Relaxed structures from a DFT study of S on N's site next to a vacancy of Ga in GaN (P63mc)

They can include metastable forms and reference structures, such as a clean host or a free molecule. Learned potentials proposed many of the starting structures, and made any amorphous part.

A periodic cell (Ga77N77S, charge -2), relaxed in HSE06:
155
Lattice="11.1438 -2.7574 5.1846 -1.592 -8.2721 10.3692 6.3679 -5.5148 -10.3692" pbc="T T T"
N 7.964 -6.436 -8.413
Ga 6.371 -7.355 -7.785
N 9.554 -7.356 -5.827
N 6.37 -7.35 -5.835
N 12.728 -7.326 -5.8
N 4.762 -4.594 -5.849
Ga 6.376 -9.182 -5.185
Ga 4.778 -6.427 -5.195
Ga 7.963 -6.442 -5.212
Ga 11.144 -6.432 -5.188
N 12.731 -9.194 -3.259
N 4.783 -6.443 -3.26
N 7.954 -6.441 -3.258
N 3.168 -3.667 -3.262
N 6.329 -3.655 -3.302
N 6.371 -9.193 -3.231
N 9.546 -9.187 -3.221
N 15.922 -9.193 -3.228
N 11.129 -6.427 -3.224
Ga 7.923 -4.574 -2.747
Ga 4.774 -10.107 -2.594
Ga 7.959 -10.113 -2.588
Ga 11.149 -10.115 -2.606
Ga 14.317 -10.11 -2.609
Ga 12.725 -7.364 -2.611
Ga 15.911 -7.356 -2.606
Ga 6.358 -7.349 -2.594
Ga 9.541 -7.348 -2.59
Ga 4.767 -4.591 -2.56
N 14.332 -10.093 -0.651
N 12.721 -7.352 -0.651
N 4.6 -4.704 -0.72
N 6.362 -12.872 -0.636
N 4.763 -10.132 -0.639
N 7.951 -10.109 -0.634
N 11.15 -10.114 -0.645
N 3.166 -7.395 -0.636
N 6.347 -7.398 -0.643
N 9.55 -7.368 -0.633
N 11.158 -4.588 -0.634
N 3.183 -1.838 -0.644
S 7.641 -4.41 -0.518
Ga 4.769 -11.963 -0.002
Ga 11.146 -11.967 -0.015
Ga 7.955 -11.949 0.001
Ga 14.335 -11.927 0.002
Ga 6.346 -9.213 -0.002
Ga 9.561 -9.213 -0.004
Ga 12.737 -9.189 -0.004
Ga 4.767 -6.4 -0.014
Ga 11.137 -6.432 0.007
Ga 14.317 -6.434 -0.01
Ga 3.225 -3.696 -0.016
Ga 1.611 -0.931 0
Ga 7.934 -6.556 0.06
N 11.147 -11.95 1.948
N 3.176 -9.198 1.948
N 9.551 -14.704 1.952
N 4.773 -11.953 1.951
N 7.956 -11.947 1.957
N 14.333 -11.941 1.957
N 6.365 -9.197 1.951
N 9.56 -9.2 1.952
N 12.74 -9.19 1.952
N 7.969 -6.471 1.993
N 1.591 -6.436 1.95
N 4.772 -6.449 1.952
N 11.143 -6.437 1.959
N 3.178 -3.681 1.953
N 9.585 -3.672 1.996
N 6.378 -3.688 2.203
Ga 6.369 -12.872 2.585
Ga 9.557 -12.881 2.576
Ga 12.739 -12.875 2.583
Ga 4.771 -10.109 2.579
Ga 7.961 -10.109 2.584
Ga 11.154 -10.117 2.59
Ga 14.341 -10.099 2.604
Ga 3.188 -7.351 2.582
Ga 6.352 -7.353 2.604
Ga 9.562 -7.364 2.613
Ga 12.75 -7.349 2.607
Ga 1.602 -4.593 2.586
Ga 4.806 -4.586 2.564
Ga 7.942 -4.59 2.593
Ga 11.159 -4.602 2.614
Ga 3.202 -1.851 2.578
Ga 6.371 -1.877 2.561
N 6.363 -12.864 4.54
N 9.549 -12.865 4.537
N 12.727 -12.878 4.543
N 1.592 -10.11 4.531
N 4.774 -10.098 4.521
N 7.962 -10.104 4.534
N 11.143 -10.115 4.545
N 3.179 -7.357 4.538
N 1.589 -4.595 4.547
N 14.321 -15.63 4.559
N 6.36 -7.356 4.554
N 9.546 -7.364 4.561
N 12.696 -7.349 4.551
N 4.744 -4.62 4.572
N 7.991 -4.622 4.58
N 11.152 -4.598 4.562
Ga 4.75 -11.933 5.149
Ga 6.363 -3.683 5.105
Ga 12.721 -14.711 5.183
Ga 11.142 -11.952 5.176
Ga 14.314 -11.961 5.179
Ga 7.965 -11.94 5.156
Ga 3.182 -9.191 5.178
Ga 6.367 -9.192 5.183
Ga 9.556 -9.196 5.187
Ga 12.748 -9.185 5.172
Ga 1.601 -6.432 5.186
Ga 4.766 -6.438 5.195
Ga 7.955 -6.443 5.196
Ga 11.137 -6.439 5.193
Ga 3.186 -3.682 5.186
Ga 9.554 -3.687 5.188
N 12.729 -14.706 7.139
N 7.964 -11.94 7.111
N 11.136 -11.949 7.135
N 3.17 -9.188 7.111
N 6.382 -9.196 7.116
N 9.557 -9.193 7.141
N 1.594 -6.434 7.14
N 7.956 -6.443 7.15
N 11.14 -6.437 7.146
N 4.773 -6.448 7.151
Ga 9.541 -12.864 7.777
Ga 12.73 -12.87 7.769
Ga 1.604 -10.117 7.777
Ga 4.77 -10.107 7.813
Ga 7.956 -10.105 7.78
Ga 11.148 -10.109 7.776
Ga 0.004 -7.354 7.779
Ga 3.184 -7.371 7.795
Ga 6.364 -7.372 7.796
Ga 9.55 -7.352 7.781
N 7.997 -10.07 9.732
N 11.152 -10.106 9.733
N 4.787 -9.905 9.653
N 3.158 -7.326 9.74
N 6.401 -7.318 9.74
N 9.564 -7.333 9.734
Ga 8.054 -11.869 10.432
Ga 11.164 -11.945 10.373
Ga 3.222 -9.223 10.353
Ga 6.34 -9.201 10.36
Ga 9.569 -9.162 10.374
N 11.148 -11.947 12.324
N 6.379 -9.187 12.326
N 9.558 -9.188 12.329
Ga 7.953 -10.102 12.974
